Simulation summary

compound & space group & case & method & result \\
\hline
ordered Sc$_{0.5}$Al$_{0.25}$Ga$_{0.25}$N & #156 & uniaxial ε_[1$\bar{1}$00] = -3.6%, ε$_⊥$ = 0 & GGA-PBEsol & mean nearest-neighbour distance 1.937 Å; shortest Ga–neighbor distance in the first coordination shell 1.932 Å; first-shell Ga bond distance (max.) 1.979 Å \\
Ga$_5$NP$_2$As$_2$ & #160 & - & GGA-PBE & heat of formation -0.22 eV per atom \\
ordered Mg$_{0.125}$Zn$_{0.875}$Se & #6 & - & HSE06@PBE & theoretical bandgap energy 2.49 eV \\
WReS$_4$ & #187 & in the unit cell of TiReS$_4$ & rev-vdW-DF2 & theoretical bandgap energy 0.00 eV \\